{"formula": "amorphous phase of As2Se3", "case": "one H2 molecule, energetically preferred site in one glass model, centered 3.09 Å from the nearest atom of the unperturbed network, closest approach H–Se at 2.98 Å", "xc": "PBE0-D3(BJ) on r²SCAN+rVV10 geometries", "remark": "not checked against measurements; a learned potential made the glass", "ΔE_sol (free gas → dissolved state, negative if exothermic) [eV]": -0.14}
{"formula": "BHCl on Rh(100)", "xc": "rev-vdW-DF2", "remark": "some starts fell apart, so it may be short-lived", "shortest adsorbate-to-substrate B–Rh bond distance [Å]": 2.09, "shortest adsorbate-to-substrate Cl–Rh bond distance [Å]": 2.46, "boron–hydrogen bond length in the adsorbate [Å]": 1.21, "boron–chlorine bond length in the adsorbate [Å]": 1.99}
{"formula": "gas-phase ion-pair formation e⁻ + WCl5(OSiMe3) → WCl5⁻ + OSiMe3⁺ (rearranged) + e⁻", "xc": "B2GP-PLYP-D3(BJ)//ωB97X-D3(BJ)", "remark": "not checked against measurements", "thermochemical threshold Eth(0 K) [eV]": 6.54}
{"formula": "adsorbed Si3H8 on the silicon-terminated (111) surface of C54-phase TiSi2 already bearing 13.2 fluorine adatoms per square nanometer", "case": "surface cell area 1.36 nm²", "xc": "rev-vdW-DF2", "remark": "this method missed its lab check on clean surfaces; the surface itself rearranges; the layer rearranges into a lower form than its reference; it may split as it lands; an adsorbed state may be short-lived; the layer has a lower arrangement that the search missed; the search may have missed a lower arrangement of the layer; may include a further rebuilding of the surface; the layer is metastable; it binds differently on the clean surface", "change in adsorbate binding energy from the clean surface (positive = weakened, negative = strengthened) [eV]": 0.39}